compound	symmetry	case	theory	remark	result
fcc Ir asymmetric Σ75 grain boundary (3 -4 0)/(2 -11 10) (52.2°) with interstitial O	-	number 3 of 132 candidate sites, most stable first, ranked by a machine-learned force field, solute areal density 0.9 nm⁻²	PBEsol + Landauer transport	the same calculation in r2SCAN missed its lab check on pure metals' clean boundaries	solute contribution to the specific grain boundary resistance 0.068 fΩ m²; RA product 0.640 fΩ m²; electron reflection coefficient R (mean), (3 -4 0) side incidence 57.0 %; electron reflection coefficient R (mean), (2 -11 10) side incidence 56.4 %; Landauer G/A 0.8852 ×10¹⁵ S/m²
Ir80O20 (amorphous)	-	from a melt-quench simulation	r²SCAN on PBEsol geometries	its elements have begun to separate, so it may depend on the cell's size; a learned potential made the glass	N(EF) 0.89 states/(eV atom)
clean (110) surface of tungsten	-	reaction HfCp2Me2 → Hf(C5H5)2Me* + Me* (HfCp2Me2 = bis(cyclopentadienyl)dimethylhafnium) at a full inhibitor layer of ethanol (bound by EtOH → C2H5O* + ½ H2; 6.7 per nm²), surface cell area 1.48 nm², p = 10 Pa	transition-state theory on rev-vdW-DF2//r²SCAN+rVV10	not checked against measurements; its electronic state is in doubt; the inhibitors move aside, over an unknown barrier; with estimated vibrations	log10 of the first-order rate constant for reaction of the adsorbed species, in s⁻¹, at 250 °C -23.5
Br_Te point defect in suspended monolayer GaTe	-	-	HSE	such sites, shapes and spins missed their lab check	total spin magnetisation (q = -1) 0.0 Bohr magnetons; minimum Br–Ga distance for defect charge -1 2.55 Å; Bader partial charge on the Br atom, cell charge -1 -0.57 e
the gas-phase dissociative ionization e⁻ + WOI → WO⁺ + I + 2 e⁻	-	-	CCSD(T)//ωB97X-D3(BJ)	not checked against measurements; some of this molecule's thresholds have a large triples correction	thermochemical threshold at 0 K 10.92 eV
amorphous Al2O3 with 7.2×10¹⁴ OH/cm²	-	reaction [C2H5O]* + Mo(NtBu)2(NMe2)2 → NMe2* + [C2H5O]Mo(NtBu)2(NMe2) (Mo(NtBu)2(NMe2)2 = bis(tert-butylimido)bis(dimethylamido)molybdenum) at a full inhibitor layer of ethanol (bound by EtOH + OH* → C2H5O* + H2O; 5.4 per nm²), less one molecule per cell,, 1.11 nm² supercell	r²SCAN+rVV10	not checked against measurements; crowded by its periodic images; from a constrained structure, not a true saddle; one patch of a glass that a learned potential made; the constraint may raise the top; the slab has a lower form	activation energy from the adsorbed state 1.80 eV
diamond cubic Si	Fd-3m	interstitial W, neutral	PBEsol (partly with r²SCAN force constants) + T-matrix and Boltzmann transport	the same calculation in r2SCAN missed its lab check; from a small supercell, whose images affect the defect strongly	κph (T = 300 K, n_def = 1 × 10¹⁷ cm⁻³) 130 W m⁻¹ K⁻¹; κL at 300 K with 1 × 10¹⁸ defects/cm³ 123 W m⁻¹ K⁻¹; lattice thermal conductivity at 300 K for a defect concentration of 1 × 10¹⁹ cm⁻³ 90.1 W m⁻¹ K⁻¹; lattice thermal conductivity at 300 K for a defect concentration of 1 × 10²⁰ cm⁻³ 40.1 W m⁻¹ K⁻¹
(2×2)-O/Ru(0001) (0.25 ML, hcp hollow)	-	Ti atom (in Cl3Ti; bonded to 3 Cl, and to 2 O and Ru of the surface) of the adsorbed product of the step TiCl4 → TiCl3* + Cl*, coverage 0.99 × 10¹⁴ cm⁻²	PBEsol ΔSCF on r²SCAN+rVV10 geometries	not checked against measurements; the product may have lower forms; less sure for a transition metal in a compound	XPS chemical shift of Ti 2p3/2 vs. Ti bonded to 4 Cl in TiCl4(g) (adsorbate-free surface work function added) -3.87 eV